{"formula": "hexagonal copper indium gallium oxide CuIn2Ga2O7", "sg": "P63/mmc", "xc": "r2SCAN meta-GGA", "shear modulus G [GPa]": 50, "Young's modulus of elasticity [GPa]": 137}
{"formula": "orthorhombic iron vanadium tungsten selenide FeVW6Se16", "sg": "Amm2", "xc": "r2SCAN meta-GGA", "remark": "the magnetic order is undecided", "largest atomic magnetic moment [μ_B]": 2.74, "magnetization [T]": 0.02, "Fermi-level spin polarization magnitude [%]": 100, "energy of the lowest non-ferromagnetic order relative to the ferromagnetic state [meV per magnetic atom]": 0.0}
{"formula": "Tl3In3SiS8", "sg": "Cc", "xc": "r²SCAN+rVV10", "shear modulus G [GPa]": 9, "Young's modulus of elasticity [GPa]": 24}
{"formula": "rhombohedral lanthanum yttrium oxide LaYO3", "sg": "R-3", "xc": "HSE06 hybrid DFT", "magnetic moment [μB/atom]": 0.00}
{"formula": "Ti4IrSe8", "sg": "P-3m1", "xc": "HSE06 hybrid DFT", "theoretical band gap [eV]": 0.00}
{"formula": "hexagonal tungsten cobalt phosphide WCoP", "sg": "P-62m", "xc": "r2SCAN meta-GGA", "formation energy per atom [eV/atom]": -0.36}
{"formula": "tetragonal ruthenium zinc tin germanide Ru4Zn2SnGe(112)", "sg": "P4/mmm", "xc": "RPBE", "E_ads(H) from RPBE [eV]": -0.57, "OH adsorption energy (RPBE) [eV]": 0.09, "H adsorption energy minus OH adsorption energy (RPBE) [eV]": -0.66}
{"formula": "tetragonal Ba3CaLa2Fe6O16(001)", "sg": "P4mm", "xc": "r²SCAN+U", "remark": "may be polar", "specific surface energy [J/m^2]": 1.23}
{"formula": "trigonal platinum scandium telluride PtScTe", "sg": "P-3m1", "xc": "r2SCAN meta-GGA", "formation energy per atom [eV/atom]": -0.98}
{"formula": "tetragonal LiCuZn4In2Te8", "sg": "P-42m", "xc": "r²SCAN+rVV10", "formation energy per atom [eV/atom]": -0.53}
{"formula": "HfGeO4", "sg": "I41/amd", "xc": "HSE06 hybrid DFT", "theoretical band gap [eV]": 6.26}
{"formula": "AlSe", "sg": "R3m", "xc": "r²SCAN+rVV10", "mean atomic volume [Å3/atom]": 25.0}
{"formula": "Mg2Sc2Sn2O9", "sg": "Pbcn", "xc": "HSE06 hybrid DFT", "magnetic moment [μB/atom]": 0.00}
{"formula": "rhombohedral titanium tantalum carbide TiTa2C2(01-15)", "sg": "R-3m", "xc": "r2SCAN meta-GGA", "work function φ [eV]": 4.37}
{"formula": "monoclinic lanthanum zirconium titanium nitride La2Zr4Ti2N9", "sg": "C2/m", "xc": "DFT (PBEsol)", "magnetic moment [μB/atom]": 0.00}
{"formula": "monoclinic Ag6NbP5N12", "sg": "Pc", "xc": "r²SCANh", "theoretical band gap [eV]": 2.81}
{"formula": "KVO3", "sg": "P4mm", "case": "(100) surface", "xc": "r²SCAN+rVV10", "specific surface energy [J/m^2]": 0.55}
{"formula": "Au2Ge5", "sg": "Pmma", "xc": "r2SCAN meta-GGA", "magnetic moment [μB/atom]": 0.00}
{"formula": "monoclinic NiGeP", "sg": "P21/c", "xc": "r2SCAN meta-GGA", "mean atomic volume [Å3/atom]": 14.4}
{"formula": "trigonal lithium copper zinc phosphide Li24CuZn7P4(0001)", "sg": "P3m1", "xc": "r2SCAN meta-GGA", "r²SCAN adsorption energy E_ads of molecularly adsorbed N2 [eV]": -1.37}
{"formula": "TlIn4Al5F30", "sg": "P-1", "case": "(001) surface", "xc": "r²SCAN+rVV10", "remark": "from the mean of two faces 0.5 eV apart", "ionization potential (semilocal DFT) [eV]": 10.84, "semilocal EA [eV]": 6.27}
{"formula": "tetragonal Co5Ru3Al2 intermetallic", "sg": "P4/mmm", "xc": "r2SCAN meta-GGA", "magnetic moment [μB/atom]": 0.00}
{"formula": "monoclinic GdCu8Cd3GaGe3Te4Se12", "sg": "Pm", "xc": "r²SCAN+rVV10", "remark": "the magnetic order is undecided", "largest atomic magnetic moment [μ_B]": 6.99, "magnetization [T]": 0.11, "energy of the lowest non-ferromagnetic order relative to the ferromagnetic state [meV per magnetic atom]": -1}
{"formula": "triclinic Li2Ba2(O2)3", "sg": "P-1", "xc": "HSE06 hybrid DFT", "theoretical minimum direct energy gap [eV]": 4.59, "theoretical energy gap including spin-orbit interaction [eV]": 4.59}
{"formula": "monoclinic Sr2ZnWO6", "xc": "r2SCAN meta-GGA", "formation energy per atom [eV/atom]": -2.71}
{"formula": "hexagonal LaNi2Ru3 intermetallic", "sg": "P6/mmm", "case": "(11-21) surface", "xc": "r2SCAN meta-GGA", "work function φ [eV]": 3.93}
{"formula": "triclinic cobalt manganese oxide Co2Mn4O11", "sg": "P-1", "xc": "r²SCAN+U", "magnetic moment [μB/atom]": 0.00}
{"formula": "ScV5C5", "sg": "P2/m", "xc": "r2SCAN meta-GGA", "theoretical band gap [eV]": 0.00}
{"formula": "Mg2Pt4Ge", "sg": "P4/mmm", "case": "(001) surface, another cut", "xc": "r2SCAN meta-GGA", "specific surface energy [J/m^2]": 1.28}
{"formula": "alpha-Sm2S3", "xc": "r2SCAN meta-GGA", "mean atomic volume [Å3/atom]": 22.9}
{"formula": "pyrite PtP2(110)", "xc": "r2SCAN meta-GGA", "specific surface energy [J/m^2]": 1.98}
{"formula": "monoclinic lead zinc niobium oxide Pb3ZnNb2O9", "sg": "Cm", "xc": "r2SCAN meta-GGA", "crystallographic density Dx [g/cm^3]": 8.25, "E_hull (compound itself excluded from the hull) [meV/atom]": 32, "E_coh per atom [eV/atom]": 5.31}